Crystal, Space group, Case, Theory, Remark, Energy of formation [eV]
Hf2Ti2C3N, R-3m, "neutral Ti vacancy, pure-element reservoirs, 32-atom supercell", r2SCAN+rVV10, doubtful: it includes the strain energy of another functional's geometry, 9.2
Al2PAs, P3m1, "neutral P vacancy, 36-atom cell, from the pure elements", MACE-MPA-0 (machine-learned potential), -, 3.7
ordered Ge0.75Si0.25O2, C2, "neutral Ge vacancy (site 2 of 2), pure-element reservoirs, 24-atom supercell", PBE+D3, doubtful: it includes the strain energy of another functional's geometry, 11.0
SnHfNb2S8, P3m1, "neutral native Nb interstitial, pure-element reservoirs, 48-atom supercell", r2SCAN+D3(BJ), -, -1.3